Computed values

Calculations on ordered ZnS0.5Se0.5 (space group #122) (-1% biaxial strain parallel to (110)) with Stillinger-Weber (force field) yield a lowest optical phonon at the zone centre (negative if imaginary) of 124.2 cm⁻¹.

With MS2, we obtain for Ni2Zn2Ge (space group P-3m1) a density of states within about 0.2 eV of the Fermi level of 0.429 states/eV per atom.

Calculations on ordered CsK1.5Na0.5H2Cl (space group #5) with r2SCAN meta-GGA yield an electron effective mass of 0.61 m_e.

With r2SCAN meta-GGA, we obtain for LuZnAsO (space group #129) (remark: doubtful) a hole mass (harmonic mean over directions) of 0.361 m_e.

Calculations on MoNbCN (space group #11) with HISS yield a volume of 11 Å³/atom.

With DFT (PBEsol), we obtain for CaZrBi2 (space group #166) (under uniaxial strain of +2.4% in the [1-100] direction) a lowest optical phonon at the zone centre (negative if imaginary) of 86.12 cm⁻¹.

With M11-L, we obtain for ordered CdS0.6Te0.4 (space group #119) an electron effective mass of 0.16 m_e.

Calculations on MgTi2C (space group #160) with DFT (PBEsol) yield a volume of 15 Å³/atom.